Calculated properties

Calculations on an O atom (bonded to 1 In, 1 Ga and 1 Zn; 3.79 Å from the defect) at an O vacancy holding one H (charge +1; as H on metal; the missing O was bonded to 2 Ga and 1 Zn; nearest metals Zn at 2.0 Å, Ga at 2.5 Å, Ga at 3.3 Å, In at 3.6 Å and In at 3.7 Å) in InGaZnO4 in a low-density amorphous state at 4.75 g/cm³ with r2SCAN meta-GGA (remark: not checked against measurements; a learned potential made the glass; includes a lasting rearrangement of the glass; without the cell's charged background, about 0.2 eV higher per unit of positive charge; with the core hole its sign may differ) yield an initial-state O 1s core-level shift (CLS) from the mean O binding energy in the defect-free film of -0.40 eV and a ΔE_B(O 1s, initial state) with respect to the same site in the defect-free cell of -0.31 eV.